Calculated properties

formula; space group; theory; interband ε2 (3 eV); interband ε2 (5 eV)
BaPd₂Sb₂; I4/mmm; r²SCAN+rVV10; 9.3; 6.9
CeNi2Ge2; I4/mmm; r2SCAN; 11; 11